Simulation summary

[r2SCAN on HSE06 geometries] beta-Ga2O3 in C2/m, Cd on Ga's site, charge +1, spin 1, on the Ga site with 6 O at a mean 2.00 Å, about Cs symmetry, nucleus: Ga with 4 O at 1.82 to 1.88 Å, 1.88 Å from the atom with the most spin, mean of 2 alike: ⁶⁹Ga quadrupolar coupling constant C_Q = 15.5 MHz, spin density integrated over the atom's Voronoi cell = -0.003 electrons
[optB86b-vdW] a bilayer of GaSe-type GaInS2 (S-Ga-In-S from the bottom) on ZrS2 in AbC BaaB stacking, sites lettered from the bottom, anions in capitals, strained to a common lattice (remark: not checked against measurements): theoretical band-gap energy = 0.9 eV
[binary-encounter-Bethe (BEB) theory on G0W0 levels//ωB97X-D3(BJ)] gaseous Ir(MeCp)2, name: bis(methylcyclopentadienyl)iridium (remark: not checked against measurements): total EI cross section (50 eV) = 39.2 Å², total EI cross section (70 eV) = 40.5 Å², total EI cross section (100 eV) = 38.8 Å², total EI cross section (200 eV) = 30.3 Å², total EI cross section (500 eV) = 17.6 Å², total EI cross section (1000 eV) = 10.6 Å²
[DD-r2SCAN] gallium nitride, lithium substituting for gallium adjacent to iron substituting for gallium, in its lowest form at each charge (remark: not checked against measurements): ΔV_rel (q = -2, E_F = E_V) = 2.8 Å³, trace of the relaxation volume tensor for q = -2, E_F at the CBM = -9.2 Å³, linear strain dependence of the formation energy under in-plane biaxial tension on (001), defect charge -2, Fermi level pinned at the valence band edge = -23 meV/%, strain derivative of the defect formation energy for uniaxial stress along [100] (tensile strain positive), charge state -2, E_F at the VBM, minimum over defect orientations = -11 meV/%, maximum strain derivative of the defect formation energy over orientations, uniaxial tension along [100], charge state -2, Fermi level at the VBM = -6 meV/%
[LAK on r2SCAN geometries] amorphous Ga-Zn-O with Ga:Zn = 1:1, O atom (bonded to 3 Ga; 2.96 Å from the defect) at an O vacancy (charge 0; the missing O was bonded to 1 Ga and 2 Zn; nearest metals Ga at 1.5 Å, Zn at 1.6 Å, Zn at 1.7 Å, Zn at 3.5 Å and Zn at 3.6 Å) (remark: such values missed their lab check; a learned potential made the glass): ¹⁷O quadrupolar coupling constant C_Q = 5.30 MHz
[HSE06] silicon, interstitial silicon, net spin 1 μB at charge +1 and 0 μB at charge 0, in a metastable form at charge 0 (remark: one charge is never the lowest (negative U); one vibration describes it poorly; from an extrapolated curve; such barriers missed their lab check, and real ones can be far lower): classical e⁻ capture barrier (CCD curve crossing, q_initial = +1) = 0.13 eV, classical hole capture barrier at charge 0 from the configuration coordinate diagram = 0.05 eV
[r2SCAN] Ir atom inserted into amorphous Ta2O5, charge +3, Fermi level at mid-gap, mean over cells' lowest sites (remark: not checked against measurements; a learned potential made the glass): dissolution energy relative to bulk Ir = 2.17 eV, solution energy with a gas-phase Ir atom as reference = -4.93 eV
[r2SCAN+rVV10 on rescaled PBEsol geometries] cobalt in Fm-3m, cubic, kink in the [011]-oriented step on the (100) surface, unreconstructed, from the vicinal (11 -2 1) surface with kinks 7.3 Å apart and terraces 9.0 Å wide (remark: this method missed its lab check): energy cost of forming a single kink = 242 meV, estimated mean separation of thermally excited kinks (25 °C, independent-kink approximation) = 1500 nm, estimated mean separation of thermally excited kinks (200 °C, independent-kink approximation) = 47 nm, estimated mean separation of thermally excited kinks (400 °C, independent-kink approximation) = 8.2 nm
[r2SCAN+rVV10] Ca adatom on a free-standing 1T-PtS2 monolayer containing a single top-layer S vacancy, where it lands from above: net Bader charge of Ca = 1.51 e, Hirshfeld spin moment of Ca = 0.13 Bohr magnetons, total magnetisation = 2 Bohr magnetons, nearest-neighbor Ca–Pt distance = 2.85 Å
[RPBE//rev-vdW-DF2] reaction Al(N(CH3)2)2(MeCp)* → Al(N(CH3)2)(MeCp)* + N(CH3)2* on Al-terminated D023-ZrAl3(110): barrier height from the adsorbed reactant to the transition state = 0.37 eV, transition-state energy relative to the gas-phase reactant = -0.64 eV
[RPBE//rev-vdW-DF2] CHNH* dissociation to CNH* + H* at the (111) surface of platinum: barrier height from the adsorbed reactant to the transition state = 1.09 eV
[r2SCAN] amorphous In-Zn-O with In:Zn = 5:1, In atom (bonded to 5 O; 3.41 Å from the defect) at an O vacancy (charge +2; the missing O was bonded to 3 In; nearest metals In at 2.2 Å, In at 2.4 Å, In at 2.7 Å, Zn at 2.9 Å and In at 3.4 Å) (remark: not checked against measurements; a learned potential made the glass; without the cell's charged background, about 0.2 eV higher per unit of positive charge; with the core hole its sign may differ): initial-state In 1s core-level shift (CLS) from the mean In binding energy in the defect-free film = 0.33 eV, initial-state In 1s core-level shift (CLS) from the same atom's binding energy in the pristine structure = 0.06 eV
[HSE06 ΔSCF on r2SCAN+rVV10 geometries] amorphous Al2O3 bearing 7.2 fluorine atoms per square nanometer, Si atom (in Cl2HSi; bonded to H and 2 Cl, and to O of the surface) of reacted SiHCl3 (split into Cl2HSi (on O) and Cl (on Al)), coverage 0.90 per nm² (remark: not checked against measurements; one small patch, and a learned potential made the glass; the surface is metastable, as it has a lower form; other products may be lower): Si 2p3/2 core-level shift relative to Si bonded to H and 3 Cl in gas-phase SiHCl3 = -0.44 eV
[DD-r2SCAN + one-dimensional multiphonon theory with HSE06 coupling] monoclinic hafnium oxide, oxygen vacancy adjacent to nitrogen substituting for oxygen, on the O site with 4 Hf neighbours at a mean 2.20 Å and the O site with 4 Hf neighbours at a mean 2.20 Å, net spin 1 μB at charge 0 and 0 μB at charge -1, in a metastable form at charge 0 (remark: such values missed their lab check badly, and real capture can be far faster): σ_n (direct multiphonon, 300 K, q = 0) = 3.4e-18 cm²
[HISS + one-dimensional multiphonon theory with HSE06 coupling] wurtzite AlN in P63mc, Ga on Al's site next to a vacancy of Al, net spin 2 μB at charge -1 and 1 μB at charge -2 (remark: from an extrapolated curve; other routes probably dominate; such values missed their lab check badly, and real capture can be far faster): σ_p(T = 300 K) for direct multiphonon capture of a hole at a defect of charge -2 = 7.2e-22 cm²
[r2SCAN] TiN in Fm-3m, Sb migration by the vacancy mechanism, on N's site, paired with a vacancy of N (remark: this method missed its lab check): extrinsic diffusion activation energy (fixed vacancy concentration) = 2.86 eV
[r2SCAN+rVV10] wurtzite-type AlN with zinc substituted on 25% and tin on 25% of the cation sites, stress-free, one quasi-random Al24Zn12Sn12N48 cell, uniform polarization reversal through the layered hexagonal structure (remark: this method missed its lab check; real films switch at far lower fields): intrinsic coercive field from max. dE/dP along the path, forward switching = 29.2 MV/cm, ideal coercive field from the steepest point of the switching energy profile, backward = 29.7 MV/cm
[r2SCAN+rVV10] clean GaAs(001)-c(4×4)β, strained by −3.0% in its plane, neutral C atom on As's site, 1.20 nm² cell (remark: this method missed its lab check): surface segregation energy relative to the eighth atomic layer (negative when favoured) = 0.63 eV, segregation energy from the eighth atomic layer to the second atomic layer (a fourfold site next to two anions) (negative if favourable) = 0.22 eV, segregation energy from the eighth atomic layer to the second atomic layer (a threefold site next to one anion) (negative if favourable) = 0.35 eV, layer-8-to-layer-4 segregation energy, negative if favored = -0.41 eV, segregation energy to the sixth atomic layer, referenced to the eighth layer (negative if favorable) = 0.03 eV
[DD-r2SCAN] rutile SnO2 in P42/mnm, Cd on Sn's site, net spin 2 μB at charge 0 and 1 μB at charge -1: generalized coordinate change ΔQ, charge states 0/-1 = 1.33 amu^½ Å, maximum displacement of any atom between the q = 0 and q = -1 geometries = 0.08 Å
[r2SCAN+rVV10 with HSE06 band edges + a hydrogenic model with r2SCAN's band mass] rhombohedral bismuth selenide in R-3m, rhombohedral, boron at an interstitial site, in the growth that favours it most, with chemical potentials relative to the elements of -0.02 eV for B (remark: a lower state may be missing; not checked against measurements): formation energy E_f of the defect with charge 0 for a Fermi level at the top of the valence band = 1.99 eV
[r2SCAN on r2SCAN+rVV10 geometries] Ru(0001) surface with a 1/4 ML p(2×2) oxygen adlayer in hcp hollow sites, intact adsorbed SiH2, coverage 0.99 per nm² (remark: a bond of the surface opens): work function after adsorption = 5.31 eV
[r2SCAN] amorphous In-Ga-O with In:Ga = 1:2, O atom (bonded to 2 In and 1 Ga; 2.95 Å from the defect) at an O vacancy (charge 0; the missing O was bonded to 1 In and 2 Ga; nearest metals Ga at 1.5 Å, In at 1.5 Å, Ga at 2.5 Å, Ga at 3.3 Å and In at 3.4 Å) (remark: such values missed their lab check; a learned potential made the glass): ¹⁷O quadrupolar coupling constant C_Q = 5.39 MHz, EFG asymmetry parameter η = 0.30
[DD-PBE0 on HSE06 geometries] ordered Hf0.5Zr0.5O2 in Pc, monoclinic, tantalum substituting for hafnium adjacent to strontium substituting for hafnium, polar orthorhombic phase, Hf and Zr in alternate (001) planes, charge 0, spin 1/2, about C1 symmetry, nucleus: Ta with 7 O at 1.85 to 2.28 Å, part of the defect, 3.74 Å from the atom with the most spin (remark: transition-metal guests' couplings missed their lab check; this charge is never the stable one; the isotropic part lacks core polarization): dipolar hyperfine coupling constant of ¹⁸¹Ta (T in A∥ = a_iso + 2T) = 0.12 MHz
[r2SCAN] O vacancy in the near-interface region of crystalline monoclinic HfO2(001) on amorphous SiO2, 6.0 Å into the amorphous SiO2 from interface 1, total charge 0, reaction: Si-Si + HF → Si-F + H-Si (remark: one path at one site in one model; not checked against measurements): barrier for the forward reaction = 1.73 eV, reverse activation energy = 2.85 eV, reaction energy ΔE_r (E_FS − E_IS) = -1.12 eV
[PBEsol] diffusion of O along the fcc Au Σ5 (210)[001] symmetric tilt GB (remark: the same calculation in r2SCAN missed its lab check): segregation energy referenced to the solute's lowest-energy site in bulk Au (negative values favor segregation) = -0.69 eV
[r2SCAN on HSE06 geometries] monoclinic ZrO2 in P21/c, vanadium (V, which isn't a vacancy) on Zr's site, charge +2, spin 1/2, about C1 symmetry, nucleus: O with 1 V at 1.71 Å and 2 Zr at 2.28 to 2.45 Å, 2.6 Å from the atom with the most spin (remark: a lower, rearranged state exists): ¹⁷O C_Q = -1.53 MHz, spin density integrated over the atom's Voronoi cell = 0.023 electrons
[PBEsol on r2SCAN geometries] Zn atom inserted into amorphous Hf41Si11N48, relaxed from the largest voids, mean over sites (remark: not checked against measurements; a learned potential made the glass): dissolution energy relative to bulk Zn = 0.58 eV
[HSE06 on r2SCAN geometries] amorphous In-Ga-Zn-O (In:Ga:Zn = 2:1:2), Ga atom (bonded to 4 O; 2.86 Å from the defect) at interstitial H (charge -1; as H on metal; nearest metals In at 1.8 Å, In at 2.2 Å, Ga at 2.7 Å, Zn at 2.8 Å and Ga at 2.9 Å) (remark: such values missed their lab check; a learned potential made the glass; usually not the lowest form at this charge): C_Q(⁷¹Ga) = 16.2 MHz
[ωB97M-V/SMD//B3LYP-D4] the first intermediate in the aqueous oxidation of the Ge-Si bond of Ge(OH)3-SiH3 (a cluster model of SiGe) by H2O2 with HF, 3 further explicit waters, etchant at 1 mol/L, its parts already together, multistep oxidation; at this point: with the bond whole: Wiberg index of the scissile Ge–Si bond to the leaving group = 0.47, central Ge atomic charge (IAO) = 0.99 e, intrinsic atomic orbital (IAO) charge of the departing silicon = 0.86 e
[DLPNO-CCSD(T)/CBS//B3LYP-D4 plus ωB97M-V/SMD solvation] F⁻-induced Zr–N scission under aqueous conditions in the ZrF3-NH2 cluster model of an oxidized zirconium nitride surface, 3 further explicit waters, etchant at 1 mol/L, a path on which the metal first binds the new group (remark: this method missed its lab check; the metal has fewer neighbors than in many solids, so may react far more easily than its film; the metal may hold too few waters; ωB97M-V's barriers on metals are below measured ones): maximum Gibbs energy rise from the reactants or any minimum to a later transition state at 25 °C = 51.3 kJ mol⁻¹, log10(k_Eyring/s⁻¹) per bond at 25 °C with 1 mol/L etchant = 3.8
[PBEsol] Mn at the bcc Mo Σ9 (221)[1-10] symmetric tilt GB, one solute atom per 0.89 nm² (remark: the same calculation in r2SCAN missed its lab check): solute segregation energy to the lowest-energy site from a substitutional site in bulk Mo (negative if bound) = -1.42 eV
[PBEsol] ZnInGaO4 in R3m, Ce on Ga's site, ordered model, charge +1 (remark: its small supercell probably lowers the symmetry): Ce self-force constant along the softest principal axis = 21.6 eV/Å², intermediate principal value of the onsite force-constant tensor Φ_ii of the cerium atom = 21.7 eV/Å², on-site force constant of Ce along the stiffest direction = 22.6 eV/Å²